First-principles data

Crystal; Symmetry; System; Functional; Density of states within about 0.2 eV of the Fermi level [states/eV per atom]
B20 PtAl; P213; (001) surface, 9.7 Å film; r²SCAN+rVV10; 0.276
WRh3(10-11) surface; P63/mmc; 12.7 Å thick layer; r2SCAN; 0.908